HSE06 run on tetragonal IrPt4 (No. 87), +2% uniaxial strain along [110], other dimensions held finished: density of states within about 0.2 eV of the Fermi energy = 1.005 states/eV per atom, ΔE vs. the undeformed cell = 6.293 meV/atom, axial stress under uniaxial loading (tensile positive) = 6.345 GPa
PBEsol run on hexagonal NbNi6Si (No. 187) finished: density of states within about 0.2 eV of the Fermi energy = 0.416 states/eV per atom, Voigt–Reuss–Hill shear modulus = 83.58 GPa, VRH-averaged elastic modulus E = 224.1 GPa, elastic tensor component C11 = 373.8 GPa, elastic tensor component C12 = 175.7 GPa, elastic tensor component C13 = 151.7 GPa
r²SCAN run on orthorhombic In3SbTe2 (No. 71), at 0.5 GPa finished: density of states within about 0.2 eV of the Fermi energy = 0.274 states/eV per atom
SOGGA run on rhombohedral MgSnSe2 (No. 166), at 2 GPa finished: density of states within about 0.2 eV of the Fermi energy = 0.045 states/eV per atom
optB88-vdW run on orthorhombic InAlPBi (No. 26) finished: density of states within about 0.2 eV of the Fermi energy = 0.049 states/eV per atom
HSE06 run on Sc4AsSe3 (Cmmm), +1% biaxial strain in the (001) plane finished: density of states within about 0.2 eV of the Fermi energy = 0.405 states/eV per atom, ΔE vs. the undeformed cell = 1.963 meV/atom, avg. in-plane stress (+ = tension) = 1.596 GPa
r²SCAN run on rhombohedral CGeSi3 (No. 160) finished: density of states within about 0.2 eV of the Fermi energy = 0.092 states/eV per atom
HSE06 run on hexagonal BP (No. 194), at 2 GPa finished: density of states within about 0.2 eV of the Fermi energy = 0.199 states/eV per atom, avg. Fermi velocity vF = 12.11 10⁵ m/s
HSE06 run on hexagonal NbTiRuC (No. 187) finished: density of states within about 0.2 eV of the Fermi energy = 0.445 states/eV per atom
r²SCAN+rVV10 run on monoclinic NbWTe4 (No. 8) finished: density of states within about 0.2 eV of the Fermi energy = 0.388 states/eV per atom
LDA run on cubic HgNi (No. 221), -2.25% biaxial strain in the (001) plane, other dimensions held finished: density of states within about 0.2 eV of the Fermi energy = 0.582 states/eV per atom, avg. Fermi velocity vF = 5.701 10⁵ m/s
PBEsol run on TiTa2VC2 (Pm) finished: density of states within about 0.2 eV of the Fermi energy = 0.373 states/eV per atom, Voigt–Reuss–Hill shear modulus = 126.2 GPa, VRH-averaged elastic modulus E = 320.2 GPa, orientationally averaged unscreened plasma frequency = 3.249 eV, orientation-averaged ρλ product = 18.49 10⁻¹⁶ Ω m², Poisson's ratio from the Hill-averaged bulk and shear moduli = 0.269